Calculated properties

A neutral As vacancy (site 3 of 3) in Ga2NAs in Pm (24-atom cell) was studied in PBEsol, where its electronic DOS in a window of about ±0.4 eV centered on the Fermi energy equals 0.167 states/eV per atom. Within r2SCAN, BaPt3Cu2 in P6/mmm is found to have an electronic DOS in a window of about ±0.4 eV centered on the Fermi energy of 0.479 states/eV per atom. A neutral Ga vacancy defect (site 5 of 5) in Ga5N4As in #160 (30-atom cell) was studied in HSE06, where its electronic DOS in a window of about ±0.4 eV centered on the Fermi energy equals 0.145 states/eV per atom. Within vdW-DF2, TiTaIr2Co4 in #99 is found to have an electronic DOS in a window of about ±0.4 eV centered on the Fermi energy of 1.019 states/eV per atom. Within HSE06, a neutral Sn-on-Pt antisite defect in ScPtNiSn in #216 (32-atom cell) is found to have an electronic DOS in a window of about ±0.4 eV centered on the Fermi energy of 0.343 states/eV per atom. A neutral As vacancy defect (site 3 of 3) in Ca2Cu3NiAs4 in #115 (30-atom cell) was studied in rMS-RPBEl, where its electronic DOS in a window of about ±0.4 eV centered on the Fermi energy equals 0.438 states/eV per atom. Ba4Au3Al in #25 was studied in optPBE-vdW, where its electronic DOS in a window of about ±0.4 eV centered on the Fermi energy equals 0.795 states/eV per atom. A neutral Rh vacancy defect (site 2 of 3) in La2HfRh4Ge3 in #115 (30-atom cell) was studied in PBEsol, where its electronic DOS in a window of about ±0.4 eV centered on the Fermi energy equals 0.626 states/eV per atom. Ti6Pb2O in P-3m1 was studied in LDA, where its electronic DOS in a window of about ±0.4 eV centered on the Fermi energy equals 1.092 states/eV per atom. Within HSEsol, Bi substituting for Te (site 1 of 4) in NbWMo2Te8 in P-6m2 (1 in 32) (remark: doubtful: the cells may differ in a second way, such as a distortion that only some of them made, so their differences needn't come from the stated change) is found to have an electronic DOS in a window of about ±0.4 eV centered on the Fermi energy of 0.300 states/eV per atom. Substitutional Se on the O site in cubic rhenium trioxide (1 in 24) was studied in r2SCAN, where its electronic DOS in a window of about ±0.4 eV centered on the Fermi energy equals 0.269 states/eV per atom. Ni3Sn4 in #2 was studied in PBEsol, where its electronic DOS in a window of about ±0.4 eV centered on the Fermi energy equals 0.437 states/eV per atom. Within N12, substitutional Zr on the Hf site (18-fold site) in Hf2Ni12P7 in #174 (1 in 4) is found to have an electronic DOS in a window of about ±0.4 eV centered on the Fermi energy of 0.470 states/eV per atom. A neutral Ir vacancy in La8Ir3RhAu3 in R-3m (30-atom cell) was studied in r2SCAN, where its electronic DOS in a window of about ±0.4 eV centered on the Fermi energy equals 0.685 states/eV per atom. Substitutional Nb on the vanadium site in ZrV2B2 in #139 (1 in 10) was studied in r2SCAN+SOC, where its electronic DOS in a window of about ±0.4 eV centered on the Fermi energy equals 0.486 states/eV per atom. Within PBEsol, Ni3PtCu12 in #229 is found to have an electronic DOS in a window of about ±0.4 eV centered on the Fermi energy of 0.675 states/eV per atom and an enthalpy of mixing ΔH_mix from the Pm-3m end members PtCu3 and NiCu3 of 6.552 meV/atom. Pd2AgCu5 in #139 was studied in PBEsol, where its electronic DOS in a window of about ±0.4 eV centered on the Fermi energy equals 0.352 states/eV per atom. Rh3Pt5 in I4/mmm was studied in WC, where its electronic DOS in a window of about ±0.4 eV centered on the Fermi energy equals 1.613 states/eV per atom. CaPd6Sn6 in C2/m was studied in LDA, where its electronic DOS in a window of about ±0.4 eV centered on the Fermi energy equals 0.430 states/eV per atom. Within LDA, a neutral Al vacancy defect in La2AlSi in #26 (32-atom cell) is found to have an electronic DOS in a window of about ±0.4 eV centered on the Fermi energy of 0.950 states/eV per atom. Substitutional Be on the Fe site (next to 4 Fe and 4 Ge) in D03 Fe3Ge (1 in 24) was studied in PBEsol, where its electronic DOS in a window of about ±0.4 eV centered on the Fermi energy equals 0.887 states/eV per atom, its spin polarisation near the Fermi level equals 7.85 %, its cell spin magnetic moment equals 37.09 μB and its largest local magnetic moment (spin contribution) equals 2.554 μB. TiV5Pt2 in P-4m2 was studied in r2SCAN, where its electronic DOS in a window of about ±0.4 eV centered on the Fermi energy equals 1.031 states/eV per atom, its G_H equals 110.1 GPa, its Young's modulus (Voigt–Reuss–Hill average) equals 284.0 GPa, its enthalpy of mixing ΔH_mix from the Pm-3n end members Ti3Pt and V3Pt equals -10.19 meV/atom, its Poisson's ratio ν_H in the Hill approximation equals 0.289 and its polycrystalline longitudinal sound velocity equals 6.015 km/s. Si substituting for Ge in Mn2FeGeN in I4/mcm (1 in 8) was studied in r2SCAN (remark: doubtful: it relaxed to a cell whose proportions differ from the given one's by over 8%), where its electronic DOS in a window of about ±0.4 eV centered on the Fermi energy equals 0.575 states/eV per atom, its spin polarisation near the Fermi level equals -58.55 %, its cell spin magnetic moment equals 73.14 μB and its largest local magnetic moment (spin contribution) equals 3.292 μB. Ta5NbC6 in #164 was studied in optB88-vdW, where its electronic DOS in a window of about ±0.4 eV centered on the Fermi energy equals 0.307 states/eV per atom. Within TM, Mg2HgHf3Ti3Ag3 in #35 is found to have an electronic DOS in a window of about ±0.4 eV centered on the Fermi energy of 0.625 states/eV per atom and an enthalpy of mixing ΔH_mix from the P4mm end members MgHfTiAg and HgHfTiAg of -18.51 meV/atom. A neutral Pd-on-Ir antisite in Ti3Ir2Pd in P4/mmm (24-atom cell) was studied in LDA, where its electronic DOS in a window of about ±0.4 eV centered on the Fermi energy equals 1.077 states/eV per atom. Ag substituting for Pd in Ti2PdIn in P4/mmm (1 in 8) was studied in HSE12s, where its electronic DOS in a window of about ±0.4 eV centered on the Fermi energy equals 0.881 states/eV per atom. Substitutional Ga on the Co site in CoCu6Al in #47 (1 in 4) was studied in PBEsol, where its electronic DOS in a window of about ±0.4 eV centered on the Fermi energy equals 0.477 states/eV per atom, its spin polarisation near the Fermi level equals -10.89 %, its cell spin magnetic moment equals 1.369 μB and its largest local magnetic moment (spin contribution) equals 1.331 μB. A neutral H interstitial in FeNiAs in P31m (27-atom cell) was studied in r2SCAN (remark: not the ground state), where its electronic DOS in a window of about ±0.4 eV centered on the Fermi energy equals 0.523 states/eV per atom, its spin polarisation near the Fermi level equals -18.63 %, its cell spin magnetic moment equals 24.31 μB and its largest local magnetic moment (spin contribution) equals 2.910 μB. Within LDA, Ca4Ir4Ga2SiGe in #107 is found to have an electronic DOS in a window of about ±0.4 eV centered on the Fermi energy of 0.441 states/eV per atom. Within r2SCAN+rVV10, a neutral Fe-on-Hf antisite defect (next to 12 Fe, 3 Hf and 1 Zr) in Hf2ZrTaFe8 in #156 (36-atom cell) is found to have an electronic DOS in a window of about ±0.4 eV centered on the Fermi energy of 0.578 states/eV per atom, a spin polarisation near the Fermi level of 4.79 %, a cell spin magnetic moment of 49.93 μB and a largest local magnetic moment (spin contribution) of 3.099 μB. Substitutional Si on the Al site (next to 3 C) in Al8C3N4 in #166 (3.12% Si) was studied in HISS, where its electronic DOS in a window of about ±0.4 eV centered on the Fermi energy equals 0.032 states/eV per atom.